Within r²SCAN, the Zr_Y defect in CSScY (R3m) (sublattice concentration 1/13) is found to have a lattice constant a of 3.581 Å, a c-axis lattice parameter of 18.34 Å, a ⟨d_NN⟩ (dopant site, 6-fold coordination) of 2.542 Å and a relative change in volume per atom of -0.883 %. Ca substituting for Mo in wolframite-type NiMoO4 (P2/c) (25% Ca) was studied in r²SCAN (remark: not the ground state), where its lattice constant a equals 4.509 Å, its unit cell dimension b equals 5.451 Å, its c-axis lattice parameter equals 5.108 Å, its ⟨d_NN⟩ (dopant site, 6-fold coordination) equals 2.265 Å and its relative change in volume per atom equals -0.416 %. Within r²SCAN, Cu₅Pt₆ (P1) is found to have a lattice constant a of 4.676 Å, a unit cell dimension b of 5.996 Å and a c-axis lattice parameter of 6.006 Å. The Zn_Si defect in tantalum disilicide (P3₁12) (sublattice concentration 1/18) was studied in r²SCAN, where its lattice constant a equals 4.783 Å, its c-axis lattice parameter equals 6.583 Å, its ⟨d_NN⟩ (dopant site, 14-fold coordination) equals 2.845 Å and its relative change in volume per atom equals 0.577 %. C₃Ta₂TiV (R3m) was studied in r²SCAN, where its lattice constant a equals 3.070 Å and its c-axis lattice parameter equals 29.70 Å. The Se_S defect (site 3 of 4) in MgMo₃S₄ (P-1) (sublattice concentration 1/16) was studied in r²SCAN, where its lattice constant a equals 6.582 Å, its unit cell dimension b equals 6.631 Å, its c-axis lattice parameter equals 6.729 Å, its ⟨d_NN⟩ (dopant site, 6-fold coordination) equals 2.724 Å and its relative change in volume per atom equals 0.804 %. Within GGA-PBEsol, MnNSiY (P4/nmm) is found to have a lattice constant a of 3.605 Å, a c-axis lattice parameter of 8.397 Å, a density of 5.659 g/cm3, a mean nearest-neighbour (NN) spacing of 2.027 Å and a minimum distance between any two atoms of 1.766 Å. The Bi_Si defect in CaO₇Si₂Zr (C2) (sublattice concentration 1/6) was studied in HSE, where its lattice constant a equals 6.922 Å, its unit cell dimension b equals 8.848 Å, its c-axis lattice parameter equals 4.792 Å, its ⟨d_NN⟩ (dopant site, 4-fold coordination) equals 2.086 Å and its relative change in volume per atom equals 4.859 %. AlAs₄In₃ (I-42m) was studied in r²SCAN, where its lattice constant a equals 5.997 Å and its c-axis lattice parameter equals 11.98 Å. Y substituting for Rh in A15 Cr3Rh (Pm-3n) (25% Y) was studied in r²SCAN, where its lattice constant a equals 4.700 Å, its ⟨d_NN⟩ (dopant site, 12-fold coordination) equals 2.800 Å and its relative change in volume per atom equals 7.138 %. The Lu_Ac defect in AcH₆Ir (R-3m) (sublattice concentration 1/4) was studied in GGA-PBEsol (remark: doubtful: a label or description may not fit the structure that was computed), where its lattice constant a equals 4.686 Å and its c-axis lattice parameter equals 11.84 Å. Within r²SCAN, Cd₂Se₃Zn (Imm2) is found to have a lattice constant a of 4.203 Å, a unit cell dimension b of 12.67 Å and a c-axis lattice parameter of 6.004 Å. Pt₂ScY (Fm-3m) was studied in r²SCAN, where its lattice constant a equals 6.779 Å. Within r²SCAN, Sc substituting for Ca in Na3Ca3AlSb4 (P63mc) (1 in 12) is found to have a lattice constant a of 10.03 Å, a c-axis lattice parameter of 7.511 Å, a ⟨d_NN⟩ (dopant site, 14-fold coordination) of 3.519 Å and a relative change in volume per atom of -1.303 %. Within HSE, Ba₂CdO₆Te (R-3) is found to have a lattice constant a of 5.925 Å and a c-axis lattice parameter of 14.44 Å. Within HSE, a vanadium-for-Ti substitution in pseudobrookite magnesium dititanate (sublattice concentration 1/12) is found to have a lattice constant a of 3.716 Å, a unit cell dimension b of 9.679 Å, a c-axis lattice parameter of 10.00 Å, a ⟨d_NN⟩ (dopant site, 6-fold coordination) of 1.953 Å and a relative change in volume per atom of -0.238 %.